Within ωB97X-D3(BJ), the oxidative addition RhCl(CO)2(g) + Si2H6(g) → Rh(SiH3)2Cl(CO)2(g) is found to have a Hirshfeld charge on the Rh in the first reactant of 0.27 e, a Si-Si distance (reacting bond in the second reactant) of 2.33 Å, a Si-Si Mayer bond order (reacting bond in the second reactant) of 0.95 and a Hirshfeld charge on the Si at the reaction site in the second reactant of 0.2 e.
Within ωB97X-D3(BJ), the oxidative addition RhCl(CO)2(g) + CH3CH2I(g) → Rh(C2H5)ClI(CO)2(g) is found to have a Hirshfeld charge on the Rh in the first reactant of 0.27 e, a C-I distance (reacting bond in the second reactant) of 2.13 Å, a C-I Mayer bond order (reacting bond in the second reactant) of 1.03 and a Hirshfeld charge on the C at the reaction site in the second reactant of -0.08 e.
the gas-phase oxidative addition Rh(C2H4)Cp + CH3OH → RhH(C2H4)(CH3O)Cp was studied in ωB97X-D3(BJ), where its Hirshfeld charge on the Rh in the first reactant equals 0.31 e, its O-H distance (reacting bond in the second reactant) equals 0.96 Å, its O-H Mayer bond order (reacting bond in the second reactant) equals 0.98 and its Hirshfeld charge on the O in the second reactant equals -0.26 e.
Within ωB97X-D3(BJ), the gas-phase oxidative addition RhCp + NH3 → RhH(NH2)Cp is found to have a Hirshfeld charge on the Rh in the first reactant of 0.23 e, a N-H distance (reacting bond in the second reactant) of 1.01 Å, a N-H Mayer bond order (reacting bond in the second reactant) of 1.00 and a Hirshfeld charge on the N in the second reactant of -0.33 e.